DFT results

compound & symmetry & case & theory & density of states within about 0.2 eV of the Fermi level [states/eV per atom] \\
\hline
WCo$_2$Al & P4/mmm, #123 & (1 1 0) surface, 5.7 Å thin film & WC & 0.917 \\
RhAu$_4$ & I4/m, #87 & (1 0 0) surface, 9.5 Å thin film & HSE & 0.511 \\
TiPt$_5$ & Cmmm, #65 & - & TM & 0.823 \\
CaSc$_2$Pd$_2$ & P4/mbm, #127 & (1 0 0) surface, 7.8 Å thin film & GGA-PBEsol & 0.966 \\